1. ordered AgTe₀.₅Se₀.₅ (space group Cm): r²SCAN+rVV10 interband ε2 (3 eV) 12, interband ε2 (5 eV) 7.7
2. CuC₁₀N₂H₈Cl₄ (space group P1̄): r²SCAN+rVV10 shifted to the HSE06 gap refractive index at 589 nm (at 16° from a) 1.62, refractive index at 589 nm (at 42° from b) 1.83, refractive index at 589 nm (at 28° from c) 1.94
3. Ca2AuGa3 (space group Pmm2): r²SCAN states at Fermi level with spin-orbit coupling 0.37 per eV per atom
4. NiGeAsO6 (space group P-31c): r²SCAN+U formation energy -1.38 eV/atom
5. Ta-V-W compound Ta₂VW (space group Fm3̄m): r²SCAN formation energy -0.07 eV/atom
6. rubidium cerium silver sulfide Rb₂CeAg₂S₄ (space group C2/m): r²SCAN+rVV10 shifted to the HSE06 gap calculated onset above band gap 0.29 eV, onset of direct absorption at 10 per μm 2.27 eV, direct absorption at 589 nm 4.7 per μm, efficiency of an ideal solar cell 0.5 μm thick by direct absorption 19.6 %
7. ordered Sr₁.₅Ca₁.₅Pd₂ (space group Amm2): r²SCAN permittivity at 633 nm (ε1) -5.8, permittivity at 633 nm (ε2) 11
8. Sr-Y-Ag compound SrYAg₂ (space group Amm2): r²SCAN unscreened plasma energy of free electrons 3.59 eV, least unscreened plasma energy over polarisations 3.06 eV, lowest plasmon 10.34 eV, plasmonic quality −ε1/ε2 at 633 nm 0.86, sunlight absorbed by an opaque piece 36 %, daylight through a 10 nm film 45 %
9. barium gallium antimonide Ba₄GaSb₄ (space group P4₂/nmc): r²SCAN+rVV10 band centre from the Fermi level (filled shells, Sb 5s) -8.16 eV, electrons per atom (filled shells, Sb 5p) 4.4, band centre from the Fermi level (filled shells, Sb 5p) -1.09 eV
10. ordered AgTe₀.₅S₀.₅ (space group Cm): HSE calculated band gap 0.60 eV
11. Rh-Pt-Zn compound Rh₂PtZn₄ (space group I4/mmm): r²SCAN reflectance (450 nm) 58 %, reflectance (550 nm) 64 %, reflectance (633 nm) 60 %, reflectance (650 nm) 59 %
12. Zr-Ti-Al compound ZrTi₂Al₂ (space group P4/mbm): r²SCAN electrons per atom (filled shells, Zr 4d) 3.1, band centre from the Fermi level (filled shells, Zr 4d) -1.38 eV, electrons per atom (filled shells, Ti 3d) 2.9, band centre from the Fermi level (filled shells, Ti 3d) -1.20 eV, electrons per atom (filled shells, Al 3p) 2.4, band centre from the Fermi level (filled shells, Al 3p) -2.43 eV
13. HfTiIr2 (space group Cmcm): r²SCAN interband ε2 (3 eV) 18, interband ε2 (5 eV) 13
14. Y-Co-Al compound YCoAl₄ (space group Cmcm): r²SCAN bulk modulus 100 GPa
15. Mg2RuZn6 (space group C2/m): r²SCAN states at the Fermi level 0.28 per eV per atom
16. Zr-Ir-Cu compound ZrIrCu₄ (space group F4̄3m): r²SCAN volume 13.2 Å³/atom